DFT results

Formula  Symmetry  Case  Functional  Remark  Result
Co3Ge4Ni  R3, rhombohedral  +1.6% equibiaxial strain in (0001), other strain components zero  BLYP  doubtful: the k-mesh, or the interpolation on it, may be too coarse  density of states within about 0.2 eV of the Fermi energy 0.471 states/eV per atom
D03 Fe3Ga  Fm-3m, cubic  -  GGA-PBE  -  frequency of the lowest Γ-point optical mode (negative values denote imaginary frequencies) 191.8 1/cm